formula	space group	case	functional	remark	result
β-silicon nitride	P6₃/m	Si_N–Al_Si center, on the N site with 3 Si neighbours at a mean 1.73 Å, net spin 1 μB at charge +1 and 0 μB at charge 0	DD-r2SCAN + one-dimensional multiphonon theory with HSE06 coupling	one charge is never the lowest (negative U); the pair isn't bound at some charges; such values missed their lab check badly, and real capture can be far faster	direct MPE hole capture cross section at room temperature (initial charge 0) 4e-21 cm²
amorphous In-Ga-Zn oxide (In:Ga:Zn = 1:4:1)	-	Ga atom (bonded to 5 O and 1 H; to 5 O without the defect; 1.92 Å from the defect) at an O vacancy holding one H (charge -1; as H on metal; the missing O was bonded to 2 Ga; nearest metals Ga at 1.9 Å, Ga at 2.3 Å, Zn at 2.6 Å, Ga at 2.9 Å and Zn at 3.0 Å)	DFT-r2SCAN	not checked against measurements; a learned potential made the glass; metals trap two of the electrons, and in HSE06 such forms are almost never as stable as charge +1; without the cell's charged background, about 0.2 eV higher per unit of positive charge; with the core hole its sign may differ	Ga 1s BE shift (initial state only) vs. mean Ga BE of the defect-free film -0.02 eV; defect-induced initial-state shift in the Ga 1s binding energy of the same atom 0.01 eV
ferroelectric orthorhombic hafnium oxide	-	N_O–N_O center, charge +3, spin 1/2, on the O site with 3 Hf at a mean 2.10 Å and the O site with 4 Hf at a mean 2.18 Å, about C1 symmetry, nucleus: N with 1 N at 1.17 Å and 3 Hf at 2.24 to 2.70 Å, part of the defect and with the most spin	DFT-HSE06	the electron may be partly the host's own	isotropic ¹⁴N hfcc 9.64 MHz; ¹⁴N anisotropic hyperfine constant b (A∥ = a + 2b) 25.5 MHz; ¹⁴N nuclear quadrupole coupling constant 3.64 MHz; quadrupole asymmetry parameter 0.36; integrated spin magnetization in the atom's Voronoi volume 0.471 electrons; net s-electron spin within the atom's projector augmented-wave sphere 0.009 electrons
Si–O bond cleavage in the low-k organosilicate cluster model Si(CH₃)(OH)₂–OSiH₃ by HF with H₃PO₄ in aqueous solution	-	3 further explicit waters, etchant at 1 mol/L, its parts already together, associative path	ωB97M-V/SMD//B3LYP-D4	this method missed its lab check	Gibbs free energy of the reactant complex relative to the separated reactants at 25 °C 23.5 kJ/mol